Calculated properties

Compound & Space group & System & Functional & Electron affinity (EA) [eV] \\
\hline
orthorhombic perovskite strontium hafnate & Pnma & (100)-oriented surface, 5.8 Å thick & DFT-PBEsol & 1.74 \\